Simulation summary

| crystal | space group | theory | result |
|---|---|---|---|
| C11H11IN2O2 | P-1, No. 2 | r2SCAN+rVV10 | distance to the next valence band 0.26 eV |
| C8H2Mn2O6 | R-3 | r2SCAN + SOC | magnetic anisotropy constant -0.032 MJ/m³; magnetic anisotropy energy -0.046 meV per magnetic atom |
| TiMo6 | R-3m, No. 166 | r2SCAN | interband ε2 (3 eV) 22; interband ε2 (5 eV) 18 |
| Ca2Y4Sb3N2 | I4/mmm, No. 139 | r2SCAN+rVV10 | field gradient Vzz (Ca) -4.18 ×10²¹ V/m²; field gradient's asymmetry (Ca) 0.00; quadrupole coupling size (Ca) 4.13 MHz; highest NQR line (Ca) 0.884 MHz; field gradient Vzz (Y) -19.6 ×10²¹ V/m²; field gradient's asymmetry (Y) 0.03 |
| Zr5Fe2Bi | I4/mcm, No. 140 | r2SCAN | states at the Fermi level 0.77 per eV per atom |
| Rb2Zn(SeO3)2 | R-3m | HSE06 | computed band gap 5.88 eV |
| ordered AgGa1.5Al1.5 | C2/m, No. 12 | r2SCAN | colour CIELAB (L*) 92; colour CIELAB (a*) 1; colour CIELAB (b*) -1; colour CIELAB (C*) 1 |
| Sr2LaPd4Sn3 | P-4m2, No. 115 | r2SCAN | plasma frequency 3.07 eV; rms Fermi velocity 4.35 ×10⁵ m/s; resistivity times mean free path 23.9 ×10⁻¹⁶ Ω m²; lowest plasma frequency 1.67 eV; highest plasma frequency 3.57 eV; resistivity times mean free path along best axis 17.9 ×10⁻¹⁶ Ω m² |
| RhIBr2 | C2/m, No. 12 | HSE06 | computed band gap 2.10 eV |
| HfZr2Ir2CuAl3 | Amm2, No. 38 | r2SCAN | interband ε2 (3 eV) 15; interband ε2 (5 eV) 10 |
| In2PaBr4Cl2 | C2/m, No. 12 | r2SCAN+rVV10 | nearest neighbours (Pa–Cl) 2.60 Å; nearest neighbours (Pa–Br) 2.81 Å; nearest neighbours (In–Cl) 3.17 Å |
| Sr4FeSbO8 | Cmmm, No. 65 | r2SCAN+U | shear modulus 67.1 GPa; Young's modulus 171 GPa; Poisson ratio 0.27; density 5.51 g/cm³; hydrostatic bulk modulus 122 GPa; universal anisotropy index 0.10 |